DFT results

crystal	case	theory	Eckart tunneling factor at the highest transition state (100 °C)	Eckart tunneling factor at the highest transition state (200 °C)	Eckart tunneling factor at the highest transition state (300 °C)	Eckart tunneling factor at the highest transition state (400 °C)
gas-phase reaction H2O + cyclo[OSiH2OSiH2OSiH2] → HOSiH2OSiH2OSiH2OH	second reactant: a molecular model of a siloxane ring of three Si; surface modeled: silica	ωB97M-V//ωB97X-D3(BJ)	1.3	1.2	1.1	1.1